Simulation summary

Crystal	Symmetry	Functional	Result
TaNb2Ge6	C222	r2SCAN meta-GGA	mean Bader basin volume (Ta) 15.0 Å³; mean Bader basin volume (Nb) 14.5 Å³; mean Bader basin volume (Ge) 16.8 Å³
C₂₄H₂₈Cl₄N₄O₄Pt	P1̄	r²SCAN+rVV10	volume 10.7 Å³/atom
LiAlVF₆ (lithium aluminum vanadium fluoride)	P3̄1c	r²SCAN+U	calculated band gap 3.79 eV
intermetallic Pd₅Al₂	Ibam	r2SCAN meta-GGA	states at the Fermi level 0.32 per eV per atom